{"compound": "Zr2Mo2CN3", "space_group": "Cmmm", "method": "HSE06", "density of states within about 0.2 eV of the Fermi level [states/eV per atom]": 0.418}